Simulation summary

Calculations on the reaction O-H* + AlMe3 → O-AlMe2* + CH4 (AlMe3 = trimethylaluminium) at a full inhibitor layer of aniline (bound by aniline + OH* → C6H6N* + H2O; 4.5 per nm²) on amorphous Al2O3 with 7.2 OH per 100 Å² of surface (in-plane cell area 1.11 nm²) with r2SCAN+rVV10 (remark: one patch of a glass that a learned potential made; the slab has a lower form) yield a reacting H–C bond distance at the saddle point of 1.42 Å, a reacting Al–O bond distance at the saddle point of 3.27 Å, a reacting O–H bond distance at the saddle point of 1.22 Å and a reacting Al–C bond distance at the saddle point of 2.08 Å.